Simulation summary

Within r2SCAN, tetragonal Zr$_{5}$HgIn$_{4}$ in P4/mmm is found to have a CIELAB lightness of 73, a CIELAB red-green coordinate a* of 2, a CIE b* of 0.00 and a CIE 1976 a,b chroma of 2.
cubic MgGa$_{12}$ in Im$\bar{3}$ was studied in r2SCAN, where its CIELAB lightness equals 96, its CIELAB red-green coordinate a* equals 0.00, its CIE b* equals 1 and its CIE 1976 a,b chroma equals 1.
Cu2TeS in R3m was studied in r2SCAN, where its CIELAB lightness equals 79, its CIELAB red-green coordinate a* equals 9, its CIE b* equals 39 and its CIE 1976 a,b chroma equals 40.
Within r2SCAN+rVV10, BaAg2Sb2 in P4/nmm is found to have a CIELAB lightness of 69, a CIELAB red-green coordinate a* of -1, a CIE b* of -8 and a CIE 1976 a,b chroma of 8.
hexagonal Mo$_{4}$SnGeC$_{2}$ in P$\bar{6}$m2 was studied in r2SCAN, where its CIELAB lightness equals 79, its CIELAB red-green coordinate a* equals 4, its CIE b* equals 9 and its CIE 1976 a,b chroma equals 9.
Within r2SCAN, TiPd6Al in P4/mmm is found to have a CIELAB lightness of 86, a CIELAB red-green coordinate a* of -3, a CIE b* of 4 and a CIE 1976 a,b chroma of 5.
Within r2SCAN, LaNi2PtB in Imma is found to have a CIELAB lightness of 78, a CIELAB red-green coordinate a* of 1, a CIE b* of 5 and a CIE 1976 a,b chroma of 5.
Within r2SCAN+rVV10, trigonal La$_{3}$GeS$_{2}$ in P$\bar{3}$m1 is found to have a CIELAB lightness of 60, a CIELAB red-green coordinate a* of -1, a CIE b* of -1 and a CIE 1976 a,b chroma of 1.
Within r2SCAN, orthorhombic La$_{2}$CuGa$_{3}$ in Fmmm is found to have a CIELAB lightness of 73, a CIELAB red-green coordinate a* of -2, a CIE b* of 0.00 and a CIE 1976 a,b chroma of 2.
Within r2SCAN, orthorhombic TaCo in Pnma is found to have a CIELAB lightness of 80, a CIELAB red-green coordinate a* of 0.00, a CIE b* of 2 and a CIE 1976 a,b chroma of 2.
Within r2SCAN, tetragonal Sc$_{2}$Au$_{3}$ in I4/mmm is found to have a CIELAB lightness of 72, a CIELAB red-green coordinate a* of 1, a CIE b* of -1 and a CIE 1976 a,b chroma of 1.
hexagonal SnNb$_{3}$O$_{6}$ in P6$_{3}$/mcm was studied in r2SCAN, where its CIELAB lightness equals 59, its CIELAB red-green coordinate a* equals 1, its CIE b* equals -7 and its CIE 1976 a,b chroma equals 7.
Within r2SCAN, monoclinic Mg$_{8}$Pd$_{2}$Au in C2/m is found to have a CIELAB lightness of 90, a CIELAB red-green coordinate a* of -1, a CIE b* of 4 and a CIE 1976 a,b chroma of 4.
Within r2SCAN, A15 V$_{3}$As in Pm$\bar{3}$n is found to have a CIELAB lightness of 83, a CIELAB red-green coordinate a* of 1, a CIE b* of 1 and a CIE 1976 a,b chroma of 2.
Within r2SCAN, hexagonal LaCuSi in P$\bar{6}$m2 is found to have a CIELAB lightness of 71, a CIELAB red-green coordinate a* of 3, a CIE b* of -1 and a CIE 1976 a,b chroma of 4.
Within r2SCAN, L12 YPt$_{3}$ in Pm$\bar{3}$m is found to have a CIELAB lightness of 81, a CIELAB red-green coordinate a* of -4, a CIE b* of -8 and a CIE 1976 a,b chroma of 9.
Within r2SCAN, tetragonal BaNi$_{2}$Si$_{2}$ in I4/mmm is found to have a CIELAB lightness of 74, a CIELAB red-green coordinate a* of 9, a CIE b* of 13 and a CIE 1976 a,b chroma of 16.
YMg2Zn10 in Fmmm was studied in r2SCAN, where its CIELAB lightness equals 87, its CIELAB red-green coordinate a* equals 0.00, its CIE b* equals 0.00 and its CIE 1976 a,b chroma equals 0.00.
tetragonal Sc$_{2}$Ru$_{5}$InSi$_{2}$ in P4/mbm was studied in r2SCAN, where its CIELAB lightness equals 74, its CIELAB red-green coordinate a* equals -2, its CIE b* equals -3 and its CIE 1976 a,b chroma equals 3.
Within r2SCAN, Y2Pt4GaAl in P-3m1 is found to have a CIELAB lightness of 75, a CIELAB red-green coordinate a* of 5, a CIE b* of 5 and a CIE 1976 a,b chroma of 7.
Within r2SCAN, orthorhombic TaNi$_{2}$P in Pnma is found to have a CIELAB lightness of 78, a CIELAB red-green coordinate a* of 0.00, a CIE b* of 1 and a CIE 1976 a,b chroma of 1.
tetragonal La$_{2}$AgAl$_{4}$Ge$_{3}$ in P$\bar{4}$m2 was studied in r2SCAN, where its CIELAB lightness equals 81, its CIELAB red-green coordinate a* equals 2, its CIE b* equals 3 and its CIE 1976 a,b chroma equals 4.
LaIrGeSi in Cmcm was studied in r2SCAN, where its CIELAB lightness equals 73, its CIELAB red-green coordinate a* equals 1, its CIE b* equals 4 and its CIE 1976 a,b chroma equals 4.
Within r2SCAN, Ac4RhIr2 in C2/m is found to have a CIELAB lightness of 74, a CIELAB red-green coordinate a* of -1, a CIE b* of 0.00 and a CIE 1976 a,b chroma of 1.